| Formula | Symmetry | System | Functional | Remark | Work function [eV] |
|---|---|---|---|---|---|
| MnIr4 | I4/m | (110) surface, 12.7 Å film | hybrid DFT (HSE06) | not the ground state | 5.10 |
| MgTi2Ir2 | - | (101) film, about 11 Å thick (on the ordered crystal's own axes), with Ru for the outermost Ir | optB88-vdW | - | 3.87 |
| cubic SrTl3 intermetallic | Pm-3m | (111) surface, 14.1 Å film | DFT (r2SCAN) | - | 3.26 |
| orthorhombic Mg2InBi intermetallic | Pmmn | (100) surface, 10.6 Å film | DFT (PBEsol) | doubtful: the cells may differ in a second way, such as a distortion that only some of them made, so their differences needn't come from the stated change | 3.67 |